Computed values

A Zn atom (bonded to 4 O; 3.93 Å from the defect) at interstitial H (charge -1; as H on metal; nearest metals Ga at 1.6 Å, In at 2.6 Å, Zn at 2.7 Å, In at 3.4 Å and Ga at 3.6 Å) in low-density non-crystalline InGaZnO4 (mass density 4.75 g/cm³) was studied in HSE06 on r2SCAN geometries (remark: such values missed their lab check; a learned potential made the glass; usually not the lowest form at this charge; the sign means little, as η is near 1), where its ⁶⁷Zn NQCC (C_Q) equals -26.8 MHz.
F on the O site of an amorphous HfO2 film stacked between W(110) electrodes (2.1 Å from the electrode's outer plane at interface 1, at a site bonded to 1 Hf + 3 W, 8.8×10¹³ per cm²) was studied in LAK (remark: one site in one model; the defect moves or rebonds away from this site), where its defect-induced gain in Bader electrons of the electrode equals 0.54 and its net atomic charge of F from Bader analysis equals -0.82 e.
An O atom (neighbours Zn at 2.02 Å (which has 4 O), Zn at 2.03 Å (4 O), In at 2.19 Å (6 O), In at 2.19 Å (6 O)) in a-InGaZnO (In:Ga:Zn = 2:1:2) (defect-free, quenched sample 2, 1 eV broadening, energy scale calibrated to ZnO's measured peak) was studied in LAK with a full core hole on r2SCAN geometries (remark: not checked against measurements; a learned potential made the glass), where its oxygen K-edge photoabsorption cross section at peak 1 of 3 equals 1.24 Mb, its O K-edge absorption cross section at the 2nd of 3 peaks equals 0.74 Mb and its O K-edge XANES peak cross-section (peak 3 of 3) equals 0.47 Mb.
Within optB88-vdW//rev-vdW-DF2, the elementary step Si3H8* + Cl* → SiH3SiH2SiH2* + HCl* on Co/Si-terminated CoSi(100) (remark: the same calculation in rev-vdW-DF2 missed its lab check; an adsorbate has partly split) is found to have a transition-state energy relative to the separately adsorbed reactants of 1.15 eV.
Within ωB97M(2)//PBE0-D3(BJ), the gas-phase reaction BiH2(SiH3) → BiH + SiH4 (remark: not checked against measurements; spin-orbit coupling is treated only roughly) is found to have a ΔH_298K for the reaction of 38.5 kJ/mol.
loss of one Br atom from adsorbed SiHBr2 to the surface, forming SiHBr* and Br*, on Si-terminated TiSi2 (C54) (111) was studied in rev-vdW-DF2 (remark: this method missed its lab check; the saddle has no imaginary mode on a rigid slab), where its Ea from the adsorbed reactant equals 0.10 eV.
Within binary-encounter-Bethe (BEB) theory on Hartree-Fock orbitals with an ωB97M-V threshold, gaseous NbI3 (name: niobium triiodide) (remark: not checked against measurements; its ionization threshold is unsure; Hartree-Fock's electronic state may differ from DFT's) is found to have a total ionization cross section at an incident electron energy of 8 eV of 0.0365 Å², a total ionization cross section at an incident electron energy of 10 eV of 0.321 Å², a total ionization cross section at an incident electron energy of 12 eV of 1.77 Å², a total ionization cross section at an incident electron energy of 15 eV of 5.77 Å², a total ionization cross section at an incident electron energy of 20 eV of 11.0 Å² and a total ionization cross section at an incident electron energy of 30 eV of 16.4 Å².
the complexation equilibrium [VO(H2O)5]²⁺ + F⁻ ⇌ [VOF(H2O)4]⁺ + H2O in water was studied in ωB97M-V/C-PCM//B3LYP-D4 with no outer waters (remark: the same calculation in ωB97M-V/SMD missed its lab check), where its decadic logarithm of the complexation constant at 25 °C equals 26.1.
surface-bound CH3C(C)(CH2)NH2 on (001)-oriented, Mo/N-terminated beta-phase Mo2N was studied in rev-vdW-DF2, where its smallest bond length between C of the adsorbate and Mo of the surface equals 2.15 Å, its smallest bond length between N of the adsorbate and Mo of the surface equals 2.24 Å, its longest C-C bond length in the adsorbate equals 1.54 Å and its adsorbate C–N bond length equals 1.51 Å.
gaseous Ru(C4H6)(CO)3 (name: (butadiene)tricarbonylruthenium) was studied in ωB97M-V//ωB97X-D3(BJ), where its E(cation//cation) − E(cation//neutral) equals -0.75 eV.
Within scalar-relativistic LDA, a free pair of neutral lithium and osmium atoms (lowest electronic state found, relative to the separate atoms) (remark: not checked against measurements; lacks spin-orbit coupling, which matters here) is found to have an energy relative to the separated atoms at R = 1.3 Å of 5.474 eV, an energy relative to the separated atoms at R = 1.4 Å of 2.915 eV, an energy relative to the separated atoms at R = 1.5 Å of 1.247 eV, an energy relative to the separated atoms at R = 1.6 Å of 0.098 eV, an energy relative to the separated atoms at R = 1.8 Å of -1.394 eV and an energy relative to the separated atoms at R = 2 Å of -2.154 eV.
Within HSE06-D3(BJ)//r2SCAN+rVV10, the etch step HCl(g) → Cl (on 1 Mg) + H (on 1 O) (HCl splitting its H-Cl bond, starting over Mg and O) on bare MgO(100) (1.41 nm² cell) (remark: not checked against measurements) is found to have a product energy relative to the separated reactants of -1.46 eV.
dissociation of adsorbed N2H4 into 2 adsorbed NH2 on Mo(110) at a Br precoverage of 3.6 nm⁻² (1.12 nm² cell) was studied in harmonic transition-state theory on optB88-vdW//rev-vdW-DF2 (remark: the same calculation in rev-vdW-DF2 missed its lab check on clean surfaces' barriers; any barrier to entering the layer is left out), where its log10 γ (reaction probability per gas-phase collision with the surface, no blocking by the layer, 300 °C) equals 0.0.
Sn(iPr)(NMe2)3 adsorbed on bare Cu(111) (coverage 0.67 per nm², intact) was studied in r2SCAN+rVV10 (remark: partly dissociated, with a bond stretched by over 18%; at best metastable, as a reacted form is lower in r2SCAN+rVV10), where its deformation energy of the substrate equals 0.22 eV, its deformation energy of the adsorbate equals 3.09 eV, its interaction energy of the deformed adsorbate and surface equals -5.59 eV and its nonlocal correlation contribution to the adsorption energy (dispersion) equals -1.18 eV.
Within CCSD(T)//ωB97X-D3(BJ), the electron-attachment-induced fragmentation of vapor-phase CoH(CO)3 into Co(CO)3⁻ and neutral H (remark: not checked against measurements; some of this molecule's thresholds have a large triples correction) is found to have a thermochemical threshold at 0 K of 0.44 eV.
Within GGA-PBEsol, Ru (P63/mmc) (in compression along [0001], other stresses relaxed) is found to have a compressive load per unit instantaneous area at 17% axial shortening of 69.3 GPa and a compressive load per unit instantaneous area at 18% axial shortening of 57.6 GPa.
Within scalar-relativistic r2SCAN, a free pair of neutral lithium and chlorine atoms (lowest electronic state found, spin-unrestricted) is found to have an excess of α over β electrons at an interatomic distance of 1.4 Å of 0.00 and an excess of α over β electrons at an interatomic distance of 1.5 Å of 0.00.
An O atom (bonded to 2 In and 2 Ga; 3.98 Å from the defect) at interstitial H (charge -1; as H on metal; nearest metals Ga at 1.8 Å, In at 1.9 Å, In at 2.7 Å, Ga at 2.9 Å and Ga at 3.4 Å) in amorphous In-Ga oxide (In:Ga = 1:2) was studied in LAK on r2SCAN geometries (remark: such values missed their lab check; a learned potential made the glass; usually not the lowest form at this charge), where its NQCC C_Q for ¹⁷O equals 1.68 MHz.
Within ωB97M-V//ωB97X-D3(BJ), the gas-phase dissociative electron attachment e⁻ + Zr(OiPr)2 → Zr(OiPr)⁻ + OiPr (remark: not checked against measurements; a ground state's spin is unsure; spin-contaminated) is found to have a thermochemical threshold at 0 K of 4.61 eV.
Within RPBE//rev-vdW-DF2, the reaction SiH2Cl2* → SiH2Cl* + Cl* on W(110) (remark: not checked against measurements) is found to have a reaction energy at infinite separation of the adsorbed species of -0.74 eV.
An In atom (neighbours O at 2.09, 2.10, 2.12, 2.19, 2.30 and 2.30 Å; nearest metal Zn at 3.03 Å; 2.33 Å from the defect) at interstitial H (charge +1; as a hydroxyl; nearest metals In at 2.3 Å, Zn at 2.5 Å, In at 2.6 Å, Zn at 3.0 Å and In at 3.1 Å) in a-InGaZnO (In:Ga:Zn = 2:1:3) was studied in r2SCAN ΔSCF (remark: not checked against measurements; a learned potential made the glass; without the cell's charged background, about 0.2 eV higher per unit of positive charge), where its In 3d binding energy relative to the average for indium in the defect-free film equals -0.49 eV.
Within PBE0-D3(BJ)//ωB97X-D3(BJ), the gas-phase dissociative ionization e⁻ + AlMe2(vinyl) → AlMe2⁺ + C2H3 + 2 e⁻ (remark: not checked against measurements) is found to have a thermochemical threshold at 0 K of 9.94 eV.
Mg and Hf co-doped wurtzite AlN (8.33% and 8.33% of cation sites, respectively) ((0001) film at 0% biaxial strain, one quasi-random Al40Mg4Hf4N48 cell) was studied in GGA-PBEsol (remark: not checked against measurements), where its lattice constant a equals 3.180 Å and its c-axis lattice constant equals 5.004 Å.
the reactant complex of the gas-phase oxidative addition RhCp(CO) + HI → RhHCpI(CO) (singlet) was studied in ωB97X-D3(BJ), where its I–H separation for the bond that undergoes scission in the reaction equals 1.62 Å, its I-H Mayer bond order (bond broken by the reaction) equals 0.94, its Rh–I separation for the bond created by the reaction equals 2.57 Å, its Mayer bond order of the new Rh–I bond made by the reaction equals 0.63, its Rh–H separation for the bond created by the reaction equals 3.37 Å and its Mayer bond order of the new Rh–H bond made by the reaction equals 0.02.